DFT results

DD-r²SCAN predicts that the Ti_i defect in gallium(III) nitride (net spin 0 μB at charge +4 and 1 μB at charge +3) (remark: an unsure charge correction) has a generalized coordinate change ΔQ, charge states +4/+3 of 1.87 amu^½ Å and a peak atomic displacement for the +4/+3 charge-state pair of 0.16 Å.